We ran r2SCAN on La3Si4 in Immm and found that its average energy of a set of vacancies is 1.16 eV. We ran r2SCAN on hexagonal Ge1 Mn1 Nb1 in P-62m and found that its average energy of a set of vacancies is 1.56 eV. We ran r2SCAN on TaFeSi2 in Immm and found that its average energy of a set of vacancies is 1.32 eV. We ran r2SCAN on Y5Ge6 in Cmmm and found that its average energy of a set of vacancies is 0.56 eV.